crystal, system, functional, remark, isotropic component of the ⁶⁹Ga hyperfine coupling tensor [MHz], ⁶⁹Ga principal HFCC (smallest in magnitude) [MHz], ⁶⁹Ga hyperfine coupling Ayy (intermediate-magnitude principal value) [MHz], largest-magnitude principal component of the gallium-69 hyperfine interaction [MHz]
amorphous Ga-Zn mixed oxide with a molar Ga-to-Zn ratio of 5:1, "Ga atom (neighbours O at 1.82, 1.83, 1.84 and 1.87 Å; nearest metal Ga at 3.08 Å; 4.81 Å from the defect) at an O vacancy (charge +1; the missing O was bonded to 2 Ga and 1 Zn; nearest metals Ga at 1.8 Å, Zn at 2.0 Å, Ga at 2.7 Å, Ga at 3.2 Å and Ga at 3.7 Å)", LAK on r2SCAN geometries, not checked against measurements; a learned potential made the glass; the isotropic part lacks core polarization; this form is never the stable one in HSE06, 54.2, 52.2, 52.6, 57.7
amorphous Ga-Zn oxide (Ga:Zn = 2:1), "Ga atom (neighbours O at 1.84, 1.85, 1.88 and 1.94 Å; nearest metal Ga at 2.75 Å; 2.06 Å from the defect) at an O vacancy (charge +1; the missing O was bonded to 3 Ga; nearest metals Ga at 1.9 Å, Ga at 2.1 Å, Ga at 2.4 Å, Ga at 2.8 Å and Zn at 3.1 Å)", LAK on r2SCAN geometries, not checked against measurements; a learned potential made the glass; the isotropic part lacks core polarization; this form is never the stable one in HSE06, 115, 99.0, 101, 143
amorphous Ga-Zn oxide (Ga:Zn = 1:1), "Ga atom (neighbours O at 1.80, 1.82 and 1.84 Å; nearest metal Zn at 2.77 Å; 1.89 Å from the defect) with the most spin in its sphere at an O vacancy (charge +1; the missing O was bonded to 2 Ga and 2 Zn; nearest metals Ga at 1.9 Å, Zn at 1.9 Å, Zn at 2.5 Å, Zn at 3.0 Å and Ga at 3.1 Å)", LAK on r2SCAN geometries, not checked against measurements; a learned potential made the glass; the isotropic part lacks core polarization; this form is never the stable one in HSE06, 945, 894, 896, 1046
amorphous In-Ga mixed oxide with a molar In-to-Ga ratio of 1:5, "Ga atom (neighbours O at 1.81, 1.86, 1.87 and 1.89 Å; nearest metal Ga at 2.89 Å; 4.01 Å from the defect) at an O vacancy (charge +1; the missing O was bonded to 3 Ga; nearest metals Ga at 1.2 Å, Ga at 1.8 Å, Ga at 3.3 Å, Ga at 3.6 Å and Ga at 3.6 Å)", r2SCAN meta-GGA, not checked against measurements; a learned potential made the glass; this method's Ga and In couplings were 30 to 70% too small in two measured radicals; the isotropic part lacks core polarization; this form is never the stable one in HSE06, 408, 396, 396, 431